Simulation summary

Within GGA-PBEsol, the band of the O-H stretch of weakly hydrogen-bonded OH bonded to Si (the lower in wavenumber of 2 such; 2 modes per cell) at the reacting site before the step O-H* + HfI4 → O-HfI3* + HI on (101)-oriented alpha-cristobalite SiO$_{2}$ with 4.9 Q3 Si-OH surface sites per nm² (cell covering 1.6 square nanometres) (remark: not checked against measurements; rough, from few k-points) is found to have an infrared intensity (per cell, summed over both in-plane directions) of 1100 km/mol.